Calculated properties

CHfN3Ti3 (Amm2, orthorhombic)
functional: vdW-DF-C09
theoretical electronic band gap: 0.00 eV

cotunnite-type barium diiodide
functional: DFT (PBEsol)
theoretical electronic band gap: 3.49 eV

K2NiF4-type HfO4Sr2, biaxially strained by +1.6% in the (100) plane
functional: DFT (LDA)
theoretical electronic band gap: 3.50 eV

Al2LaLuO6 (R32, rhombohedral), biaxially strained by +2% in the (0001) plane
functional: PBE0@PBE
theoretical electronic band gap: 7.26 eV